DFT results

## vanadium antimonide V₃Sb₂ (space group R-3m), +2% biaxial strain in the (0001) plane, other dimensions held
PBE results
DOS near E_F (about ±0.2 eV): 0.893 states/eV per atom
strain energy: 11.44 meV per atom
average in-plane normal stress (+ tensile, − compressive): 4.996 GPa

## Co-Zn compound CoZn (space group P-6m2), +0.75% biaxial strain in the (0001) plane
PBEsol results
DOS near E_F (about ±0.2 eV): 1.145 states/eV per atom
⟨v_F⟩: 2.547 10⁵ m/s
spin polarisation near the Fermi level: -61.82 %
maximum local spin moment: 1.306 μB
strain energy: 0.994 meV per atom
average in-plane normal stress (+ tensile, − compressive): 2.275 GPa

## manganese nickel phosphide MnNiP (space group P-62m), +3% biaxial strain in the (0001) plane
RPBE results
DOS near E_F (about ±0.2 eV): 0.688 states/eV per atom
spin polarisation near the Fermi level: -71.23 %
maximum local spin moment: 2.296 μB

## hexagonal ZrP (space group P63/mmc)
PBEsol results
DOS near E_F (about ±0.2 eV): 0.278 states/eV per atom

## Na-Li compound NaLi₂ (space group Fd-3m), at 2.5 GPa
WC results
DOS near E_F (about ±0.2 eV): 0.469 states/eV per atom

## MoVSSe₃ (space group P3m1), -2% biaxial strain in the (0001) plane
r2SCAN+rVV10 results
DOS near E_F (about ±0.2 eV): 0.155 states/eV per atom
spin polarisation near the Fermi level: -41.51 %
maximum local spin moment: 0.964 μB

## niobium tantalum telluride NbTaTe₄ (space group P-6m2)
rev-vdW-DF2 results
DOS near E_F (about ±0.2 eV): 0.983 states/eV per atom

## Ti3Nb3C4 (space group P3m1)
LDA results
DOS near E_F (about ±0.2 eV): 0.617 states/eV per atom